DFT results

Task: estimate the optB88-vdW result for Br replacing Te (Br$_{Te}$) (site 3 of 5) in Sb$_{4}$STe$_{5}$ (space group #1) (site fraction 1/15) (remark: doubtful: it includes the strain energy of another functional's geometry).
Answer: substitution energy E$_{sub}$ -0.49 eV

Q: What does PET-MAD-S 1.6 (machine-learned potential) give for Se replacing P (Se$_{P}$) in diiridium phosphide (Ir$_{2}$P) (space group #225) (site fraction 1/8)?
A: The substitution energy E$_{sub}$ is 3.16 eV.

Task: estimate the PBE+D3(BJ) result for Ti substituting for Nb in NbMoS4 (space group P-6m2) (1 in 4).
Answer: substitution energy E$_{sub}$ -0.12 eV

Q: What does PET-OMat-S (machine-learned potential) give for P replacing C (P$_{C}$) in zinc-blende silicon carbide (site fraction 1/27)?
A: The substitution energy E$_{sub}$ is 1.43 eV.

Q: What does LDA give for As replacing Se (As$_{Se}$) (next to 3 Ge) in GeSb$_{2}$Se$_{4}$ (space group #160) (site fraction 1/16)?
A: The substitution energy E$_{sub}$ is 0.82 eV.

Q: What does PBEsol give for Sn substituting for Sb in In3P2Sb (space group P3m1) (1 in 4)?
A: The substitution energy E$_{sub}$ is 0.44 eV.

Task: estimate the MACE-MPA-0 (machine-learned potential) result for Mo replacing W (Mo$_{W}$) in NbWSe$_{4}$ (space group #187) (site fraction 1/4) (remark: doubtful: it includes the strain energy of another functional's geometry).
Answer: substitution energy E$_{sub}$ -0.29 eV

Task: estimate the vdW-DF-cx result for Ti replacing Ta (Ti$_{Ta}$) in aluminum tantalate (AlTaO$_{4}$) (space group #65) (site fraction 1/4) (remark: doubtful: it includes the strain energy of another functional's geometry).
Answer: substitution energy E$_{sub}$ 1.14 eV

Task: estimate the PBEsol result for Sb replacing Mg (Sb$_{Mg}$) (6-fold site) in alpha-magnesium bismuthide (site fraction 1/18) (remark: doubtful).
Answer: substitution energy E$_{sub}$ 1.22 eV

Task: estimate the PBEsol result for Lu replacing La (Lu$_{La}$) in LaPd$_{2}$In (space group #194) (site fraction 1/8).
Answer: substitution energy E$_{sub}$ 0.04 eV

Q: What does PBE give for S replacing N (S$_{N}$) (next to 3 Si) in Ge$_{3}$Si$_{3}$N$_{8}$ (space group #174) (site fraction 1/16)?
A: The substitution energy E$_{sub}$ is 4.34 eV.

Q: What does r2SCAN give for vanadium replacing Ti (site 1 of 2) in Zr$_{4}$Ti$_{4}$N$_{5}$ (space group #115) (site fraction 1/8)?
A: The substitution energy E$_{sub}$ is 0.71 eV.